First-principles data

Q: What does HSE give for a Ge dangling bond with mixed back-bonding (two Si, one Ge) near SiO2-covered relaxed Si0.5Ge0.5(001) (0.9 Å into the Si0.5Ge0.5 from interface 1, total charge +1, reaction: Ge-H + H on an anion → bare Ge + H2) (remark: one path at one site in one model; this method missed its lab check)?
A: The transition state (TS) energy with the zero set at the non-interacting neutral dangling bond, gas-phase H2 and Si0.5Ge0.5 valence-band-edge hole is 0.84 eV and the energy of the final state with respect to the bare neutral dangling bond, a free H2 molecule and a hole at the Si0.5Ge0.5 valence band maximum is 0.33 eV.